Computed values

SrMgZn2 (R3m) was studied in optB86b-vdW (remark: doubtful: it includes the strain energy of another functional's geometry), where its formation energy from the elements equals -0.2 eV per atom.
Ti2WZn (Fm-3m) was studied in rev-vdW-DF2 (remark: doubtful: it includes the strain energy of another functional's geometry), where its formation energy from the elements equals -0.1 eV per atom.
Within r²SCAN, Pt3ZnGa2 (P4/mmm) is found to have a formation energy from the elements of -0.6 eV per atom.
Ta5MoPt2 (P-4m2) was studied in PET-MAD-S 1.6 (machine-learned potential), where its formation energy from the elements equals -0.4 eV per atom.